DFT results

r2SCAN predicts that the ordered Cd$_{0.5}$Zn$_{0.5}$Se (11$\bar{2}$0) surface [R3m, rhombohedral] (thickness t = 12.6 Å) (remark: doubtful: it includes the strain energy of another functional's geometry) has a surface energy of 0.34 J/m2.
PBEsol gives the body-centered cubic Ta (110) surface (thickness t = 11.6 Å) a surface energy of 2.57 J/m2. As measured, Ta (Im-3m) has a mean surface energy of 2.5 J/m² (solid at melting point).
PBE gives the Mn (001) surface [Fm$\bar{3}$m, cubic] (thickness t = 3.5 Å) (remark: doubtful) a surface energy of 3.31 J/m2.
optB88-vdW predicts that the ordered ZnS$_{0.8}$Se$_{0.2}$ (11$\bar{2}$0) surface [R3m, rhombohedral] (thickness t = 3.8 Å) (remark: doubtful: it includes the strain energy of another functional's geometry) has a surface energy of 0.49 J/m2.
r2SCAN gives the (010) surface of Cd3S2Se [Imm2] (12.6 Å film) a surface energy of 0.45 J/m2.
PBE gives the Ti$_{4}$CrFe$_{2}$Ni (11$\bar{2}$0) surface [R3m, rhombohedral] (thickness t = 8.5 Å) (remark: doubtful) a surface energy of 2.34 J/m2.
PET-MAD-S 1.6 (machine-learned potential) predicts that the wurtzite GaSb (10$\bar{1}$0) surface (thickness t = 14.9 Å) has a surface energy of 0.49 J/m2.
vdW-DF2 gives the B20 OsSi (001) surface (thickness t = 4.8 Å) (remark: doubtful: it includes the strain energy of another functional's geometry) a surface energy of 1.93 J/m2.
LDA predicts that the ordered Cd$_{0.5}$Hg$_{0.5}$S$_{0.5}$Te$_{0.5}$ (11$\bar{2}$0) surface [R3m, rhombohedral] (thickness t = 6.6 Å) (remark: doubtful: it includes the strain energy of another functional's geometry) has a surface energy of 0.37 J/m2.
LDA gives the cristobalite SiO$_{2}$ (001) surface [P4$_{1}$2$_{1}$2, tetragonal] (thickness t = 10.3 Å) a surface energy of 2.29 J/m2. In the lab, SiO2 (amorphous) shows a mean surface energy of 0.26 J/m² (siloxane (Si-O-Si) surface).
MACE-MPA-0 (machine-learned potential) predicts that the HfO$_{2}$ (100) surface [P4$_{2}$/nmc, tetragonal] (thickness t = 9.0 Å) has a surface energy of 1.41 J/m2.
LDA predicts that the (11-20) surface of CuPt-ordered InAlP2 [R3m] (8.1 Å film) (remark: doubtful: it includes the strain energy of another functional's geometry) has a surface energy of 0.90 J/m2.
PET-OMat-S (machine-learned potential) gives the zinc blende GaP (110) surface [F$\bar{4}$3m, cubic] (thickness t = 17.3 Å) a surface energy of 0.74 J/m2. Experimentally, the (110) surface of GaP (F-43m) has a surface energy of 1.9 J/m² (zinc-blende, (110) face).
LDA predicts that the PtPdSi$_{2}$ (010) surface [Pmc2$_{1}$, orthorhombic] (thickness t = 18.2 Å) (remark: doubtful: it includes the strain energy of another functional's geometry) has a surface energy of 2.51 J/m2.
PBEsol predicts that the WGeSi (100) surface [Ibam, orthorhombic] (thickness t = 4.0 Å) has a surface energy of 1.94 J/m2.
LAK gives the fcc Yb (001) surface [Fm$\bar{3}$m, cubic] (thickness t = 10.7 Å) (remark: doubtful: it includes the strain energy of another functional's geometry) a surface energy of 0.48 J/m2.